With r2SCAN, we obtain for K₃CeP₂S₈ in No. 14 a highest spin moment of any atom of 0.983 μB. With r2SCAN, we obtain for Ir₂CoZn in No. 12 (spins parallel) a near-Fermi-level density of states (DOS, window half-width ≈ 0.4 eV) of 0.734 states/eV per atom, a degree of spin polarisation around E_F of -33.89 % and a highest spin moment of any atom of 2.093 μB. Calculations on La2Al2Pb3Ge in P3m1 (-1.6% uniaxial strain along [11-20]) with r2SCAN yield a near-Fermi-level density of states (DOS, window half-width ≈ 0.2 eV) of 0.499 states/eV per atom. Calculations on Ga₃In₂ in No. 166 with PBEsol yield an average volume per atom of 21.9 Å3/atom. With WC, we obtain for cubic barium metaplumbate a near-Fermi-level density of states (DOS, window half-width ≈ 0.2 eV) of 0.446 states/eV per atom. With PET-OMAD-S (machine-learned potential), we obtain for SrPt2AlGe in P4/nmm (remark: without LO-TO splitting) a highest-frequency Γ mode without LO–TO splitting of 292 1/cm. With HSE06, we obtain for TlUF6 in R-3 a calculated band-gap energy of 4.37 eV. Calculations on Zr₃Cu₄SiGe in No. 174 with SCAN (remark: doubtful: it includes the strain energy of another functional's geometry) yield an E_form of -0.58 eV per atom. Calculations on Ti₄MoSi₃ in No. 65 (at 2 GPa) with PBEsol yield a calculated band-gap energy of 0.00 eV. With MVS, we obtain for Cr₃Fe in No. 63 (-1.6% biaxial strain in the (001) plane) (remark: doubtful) a calculated band-gap energy of 0.00 eV. Calculations on TiFe₂In in No. 123 with LDA yield a near-Fermi-level density of states (DOS, window half-width ≈ 0.2 eV) of 1.111 states/eV per atom, a Fermi velocity averaged over the Fermi surface of 2.084 10⁵ m/s, a degree of spin polarisation around E_F of -8.40 % and a highest spin moment of any atom of 1.681 μB. With r2SCAN, we obtain for cubic perovskite calcium ruthenium trioxide a crystallographic density D_x of 5.333 g/cc, an average nearest-neighbor distance of 2.107 Å, a lattice parameter a of 3.891 Å and a mean distance d_avg of the 6 nearest atoms from the Ru site of 1.945 Å. Calculations on TaCu₆Al₅ in No. 65 with PBEsol yield a crystallographic density D_x of 7.245 g/cc, an average nearest-neighbor distance of 2.515 Å, a lattice parameter a of 4.072 Å, a b-axis lattice constant of 12.54 Å, a c-axis lattice parameter of 6.259 Å and a mean distance d_avg of the 14 nearest atoms from the Cu site of 2.767 Å. With HSEsol, we obtain for KNaSr2Cl6 in R3 (+2.25% uniaxial strain along [11-20], other dimensions held) a calculated band-gap energy of 6.44 eV. With MACE-MPA-0 (machine-learned potential), we obtain for DyRu2BP in Cmcm an incompressibility of 182 GPa. Experimentally, CO2 (solid, Pa-3) has a Young's modulus of 13.12 GPa (80 K). With vdW-DF2, we obtain for carbon dioxide in No. 136 a shear modulus (VRH average) of 5.95 GPa, a Young's modulus (Voigt–Reuss–Hill average) of 15.77 GPa, a second-order elastic constant C11 of 18.61 GPa, a second-order elastic constant C12 of 12.07 GPa and a second-order elastic constant C13 of 13.85 GPa. Calculations on FeCoRuGe in R3m with N12 yield a calculated band-gap energy of 0.00 eV. Calculations on B₇As₃Sb₄ in No. 146 (-2.4% biaxial strain in the (0001) plane) with HSE06 (remark: doubtful: two programs disagree under PBEsol) yield a total energy per atom referenced to zero strain of 19.71 meV atom⁻¹. In experiments on unstrained La2Sn2O7 (cubic, Fd-3m), the optical gap is 3.93 eV (hydrothermal powder, 13 nm crystallites, from absorption edge, UV-vis diffuse reflectance). Calculations on lanthanum stannate in No. 227 (+3% uniaxial strain along [110]) with SCAN yield a calculated smallest direct gap of 3.295 eV. Calculations on D019 Fe3Ga in P63/mmc (+1% uniaxial strain along [0001]) with LDA yield a net magnetic moment μ of 1.50 Bohr magnetons per atom. With AM05, we obtain for Y₄Zn₂Al in No. 166 (on the lattice of Ca4Zn2Al) a near-Fermi-level density of states (DOS, window half-width ≈ 0.2 eV) of 1.264 states/eV per atom. With MVS, we obtain for Pb₂CdS₃ in No. 139 (+0.5% biaxial strain in the (110) plane) a calculated smallest direct gap of 1.295 eV. Calculations on SrCaSb4O8 in Cm with mBJ yield a calculated smallest direct gap of 3.812 eV. With LDA, we obtain for Y₅Ti₃N₈ in No. 166 (-1.6% uniaxial strain along [1-100]) a near-Fermi-level density of states (DOS, window half-width ≈ 0.4 eV) of 0.273 states/eV per atom.